Compound; Space group; Method; Bulk modulus K [GPa]
Ba2SrO3; Fddd; r2SCAN; 80
CaHfBi2; R-3m; r2SCAN+rVV10; 56
In2GaAlS6; C2/c; r2SCAN; 35
beta-Mn-type Mo3Co2N; -; r2SCAN; 279
Cd3AsCl3; Pnma; r2SCAN+rVV10; 36
Nd2Fe15Al2; R-3m; r2SCAN; 117
Sc3AuGa5; P-62m; r2SCAN; 102
Zr3O; R-3c; r2SCAN; 140